Computed values

Task: estimate the DFT (r2SCAN) result for Nb₂Ni₂GeSi in Pmc2₁, No. 26.
Answer: ħω_p (intraband, unscreened) 2.53 eV, minimum unscreened plasma energy over polarizations 2.05 eV, lowest plasmon energy ħω_pl 20.55 eV, solar absorptance at zero transmittance 47 %, luminous transmittance of a 10 nm thick film 21 % and hyperbolic spectral bandwidth Δ(ħω) 0.00 eV